When the reaction chd* → cyclo[CH2CHCHCHCHCH]* + H* on Ru(0001) precovered with 1.9 (MeCp) per nm² (1.59 nm² cell, chd: 1,3-cyclohexadiene) is calculated with optB88-vdW//rev-vdW-DF2 (remark: the same calculation in rev-vdW-DF2 missed its lab check on clean surfaces' barriers), the activation barrier from the adsorbed reactant is 0.28 eV. We ran rev-vdW-DF2 on an ordered monolayer of the thiol C6H5F9S (R-SH → RS* + H*, R = 1H,1H,2H,2H-perfluorohexyl, H* on a surface anion) on clean monoclinic ZrO2(-111) (2.25 molecules per nm², 1 per cell) (remark: not checked against measurements) and found that its reaction energy per molecule (from the uncoated surface and the gas, negative if favourable) is -1.92 eV and its reaction energy per area (from the uncoated surface and the gas, negative if favourable) is -4.3 eV/nm². We ran PBEsol on HSE06 geometries on the (Zr_In–V_In) defect complex in bixbyite In2O3 (charge -1, spin 1/2, on the In site with 6 O at a mean 2.18 Å and the In site with 6 O at a mean 2.19 Å, about C1 symmetry, nucleus: In with 6 O at 2.14 to 2.20 Å, 4.51 Å from the atom with the most spin) (remark: this charge is never the stable one; the isotropic part lacks core polarization) and found that its isotropic ¹¹⁵In hyperfine coupling a is -38.9 MHz and its axial ¹¹⁵In hyperfine coupling b (A∥ = a + 2b) is 1.84 MHz. When a surface Si atom (bonded to 3 Si, and to C of the adsorbate; 1.9 Å below the adsorbate-free surface's top heavy atom) beside reacted AlMeCl2 (split into AlCl3 (with Cl from the slab, with no bond to the surface) and CH3 (on Si)) on Si(100)-(2×1):Cl with Cl–Si–Si–Cl dimers (coverage 0.85 per nm²) is calculated with r²SCAN+rVV10 (remark: other products may be lower), the shortest bond length Si-Si is 2.36 Å, the longest bond length Si-Si is 2.41 Å and the bond length Si-C (to the adsorbate) is 1.90 Å. When a Zn atom (neighbours O at 1.87, 1.95, 1.97 and 2.45 Å; nearest metal Zn at 2.74 Å; 2.5 Å from the defect) at an O vacancy (charge +2; the missing O was bonded to 4 Zn; nearest metals Zn at 2.3 Å, Zn at 2.5 Å, Zn at 2.7 Å, Zn at 2.7 Å and Ga at 3.3 Å) in a-GaZnO (Ga:Zn = 1:1) is calculated with DFT-r2SCAN (remark: such values missed their lab check; a learned potential made the glass), the quadrupole coupling C_Q of ⁶⁷Zn is 45.8 MHz and the field-gradient asymmetry η is 0.53. When the breaking of the In-As bond in a cluster model of InAs, In(OH)2(H2O)-AsH2, on reaction with HF in the aqueous phase (3 further explicit waters, etchant at 1 mol/L, a path on which the metal first binds the new group) is calculated with DLPNO-CCSD(T)/CBS//B3LYP-D4 plus ωB97M-V/SMD solvation (remark: this method missed its lab check; in ωB97M-V/SMD it lies below a neighboring minimum, so is no barrier from that side; includes the metal's uptake of water; the metal may hold too few waters), the Gibbs energy of the third transition state relative to the separated reactants (In-As breaks, 25 °C) is 20.3 kJ/mol. When La–Y co-doped polar o-phase HfO2 (Pca2_1) with La on 3.12% and Y on 3.12% of cation sites, compensated by vacancies on 1.56% of O sites (stress-free, one quasi-random Hf30LaYO63 cell, uniform polarization reversal with the polar and spacer layers swapping roles) is calculated with HSE06 on r²SCAN+rVV10 geometries (remark: not checked against measurements; may be too low, as this method's own top may lie elsewhere; another path to the same state is lower), the switching barrier is 48.8 meV per formula unit. When N2H4* dissociation to 2 NH2* on the Rh(111) surface covered with 9.9 CO per nm² (1.01 nm² cell) is calculated with r²SCAN+rVV10//rev-vdW-DF2 (remark: not checked against measurements; the slab's lower magnetic state isn't used), the reaction energy (each species adsorbed separately) is -0.25 eV. We ran DFT-HSE06 on O-vacancy defect in an a-In-Sc-O film composition of In:Sc = 5:1 (atomic) (Fermi level at the conduction band minimum, against ½O2) (remark: a learned potential made the glass; not checked against measurements; at some sites another trap is over 1 eV lower) and found that its standard deviation over sites of the formation energy (charge 0) is 0.67 eV. When CoCp2 adsorbed on hydroxylated wurtzite ZnO(0001), with 5.6 bridging OH per nm² (coverage 0.92 per nm², intact) is calculated with r²SCAN+rVV10 (remark: the slab has an unscreened polarization field; at best metastable, as a reacted form is lower in r2SCAN+rVV10), the shortest nonbonded distance from adsorbate H to surface Zn is 2.77 Å, the largest change in Co-C bond length on adsorption is 0.049 Å and the largest change in C-C bond length on adsorption is 0.025 Å. We ran rev-vdW-DF2 on Hf(HCl)Cp2(NH)Cl adsorbed on Hf/N-terminated HfN(100) (remark: an adsorbate's ring lies on the surface, and has nearly left its metal) and found that its longest Hf-C bond length within the adsorbate is 2.72 Å, its longest Hf-H bond length within the adsorbate is 2.20 Å, its longest C-H bond length within the adsorbate is 1.18 Å, its longest Hf-Cl bond length within the adsorbate is 2.90 Å, its Cl-H bond length within the adsorbate is 1.31 Å and its Hf-N bond length within the adsorbate is 2.02 Å. When a single Pt adatom on free-standing pristine monolayer 1H-WSe2 under 2% biaxial tensile strain is calculated with RPBE on r²SCAN+rVV10 geometries (remark: the same calculation in r2SCAN+rVV10 missed its lab check; the top is a crossing of two electronic states), the energy relative to the free atom (at the transition state for passing through) is 0.20 eV. We ran DFT-r2SCAN on He in an interstitial site at the Si core of the sessile vacancy-type Frank partial in CSi (space group P63mc) (4H polytype, Burgers vector 1/4[0001], line along ⟨11-20⟩, fault plane (0001), lowest core structure found, one defect per 12.3 Å of line) (remark: this method missed its lab check in Si; the clean core has a lower form, which was corrected for) and found that its binding energy to the dislocation (positive if they attract, charge 0) is 1.42 eV. We ran LAK on r²SCAN geometries on an O atom (bonded to 3 In; 3.25 Å from the defect) at an O vacancy with one H 3.7 Å away (charge -1; as H on metal; the missing O was bonded to 3 In; the metals nearest to the vacant site are In at 1.9 Å, In at 2.0 Å, In at 2.4 Å, In at 2.7 Å and Zn at 4.0 Å) in a-InZnO (In:Zn = 5:1) (remark: such values missed their lab check; a learned potential made the glass; the structure isn't a minimum in HSE06; it may ionize in a larger cell; metals trap two of the electrons, and in HSE06 such forms are almost never as stable as charge +1) and found that its quadrupole coupling C_Q of ¹⁷O is 4.63 MHz. When Sb on Ge's site next to a vacancy of Ge in rutile GeO2 (space group P42/mnm) (charge -2, spin 1/2, about C1 symmetry, nucleus: Ge with 6 O at 1.85 to 1.91 Å, 1.91 Å from the atom with the most spin) is calculated with DD-PBE0 on HSE06 geometries, the quadrupole coupling eQVzz/h of ⁷³Ge is 14.3 MHz and the net spin on the atom (in its Voronoi cell) is -0.008 electrons. When Si-O bond cleavage in Si(OH)2F-OH by H3PO4 in aqueous solution (3 further explicit waters, etchant at 1 mol/L, associative path) is calculated with PBE0-D3(BJ)/SMD//B3LYP-D4 (remark: this method missed its lab check), the Gibbs energy of the first intermediate relative to the separated reactants (adduct, 25 °C) is 18.0 kJ/mol.